Computed values

With PBE, we obtain for orthorhombic Ca<sub>2</sub>CoGa<sub>3</sub> (Fmmm) an enthalpy of formation of -0.3 eV per atom. Calculations on a nanosheet of germanium selenide (biaxial in-plane strain ε = +1.5%) with r2SCAN yield a hole eff. mass (directional harmonic avg.) of 0.243 m0.